optB88-vdW//rev-vdW-DF2 gives the reaction AlH2(dmap)* → AlH2* + dmap* on Cu(111) (dmap: 1-dimethylamino-2-propoxide) (remark: the same calculation in rev-vdW-DF2 missed its lab check; only an estimate, as no saddle converged; further bonds break past the saddle) a forward activation barrier from the adsorbed reactant of 2.01 eV and an ETS relative to the gas-phase reactant of 0.39 eV.